Simulation summary

- Fr2KI3 (P-3m1), P3m1 order with 33% unlike pairs: r²SCAN harmonic average of the effective mass of holes over crystal directions 1.984 m_e, energy per atom referenced to the P-3m1-ordered phase with 33% unlike pairs 0.004 meV per atom
- BeCd3S4 (I-42m), -1% uniaxial strain along [110]: r²SCAN harmonic average of the effective mass of holes over crystal directions 0.447 m_e, energy relative to the unstrained structure 0.543 meV per atom, uniaxial normal stress (compression negative) -0.700 GPa
- half-Heusler TiPtGe (F-43m), biaxial ε_∥ = +2.4%, (110) plane: MS2 harmonic average of the effective mass of holes over crystal directions 0.620 m_e, energy relative to the unstrained structure 15.88 meV per atom, direction-averaged in-plane stress σ_ip (positive for tension) 6.066 GPa
- orthorhombic tridymite (silica) (C2221): v2-sregTM (remark: doubtful) harmonic average of the effective mass of holes over crystal directions 2.210 m_e